Calculated properties

crystal, space group, system, functional, remark, "E_rel (reference: Pm ordering, 25% unlike pairs) [meV per atom]"
W4S5Se3, Pm, "Pm ordering, 18% unlike pairs", optB88-vdW, doubtful: it includes the strain energy of another functional's geometry, 2.416